Computed values

Calculations on the initial uptake of BCl3 with no inhibitor on bare Si(100)-p(2x2) slab with buckled dimers compared with an amorphous SiO2 slab terminated by 4.1 OH per nm² (under 10 Pa of precursor) with transition-state theory on optB88-vdW//r2SCAN+rVV10 (no better than guessing on published processes) (remark: r2SCAN+rVV10 missed its lab check on sticking probabilities; first steps on ideal surfaces, not a film's selectivity; one patch of a glass that a learned potential made; the slab has a lower form; this approach missed its lab check on selectivity; uptake on bare Si may be too high) yield a log10 uptake rate ratio (bare Si to SiO2) at 400 °C of 0.6.